* perovskite modification of CaZrO₃, film orientation: (111), biaxial strain: +2%, SG: P21/c, axes: pseudocubic a ≤ b ≤ c, T: 0 K, single domain, constant strain: PBEsol (remark: not checked against measurements) minimum principal static relative permittivity 32.7, middle eigenvalue of the static dielectric tensor 34.5, static dielectric constant ε_s (largest principal component) 75.9